LDA gives a parallel bilayer of MoSi2N4 midway between AbBcBbA BcCaCcB and AbBcBbA CaAbAaC stacking (sites labeled bottom to top, uppercase for anions, external vertical electric field D/ε0, upward taken as positive, frozen geometry) (remark: not checked against measurements) an energy relative to AbBcBbA BcCaCcB stacking at 2 V/nm of 10.81 meV per unit cell.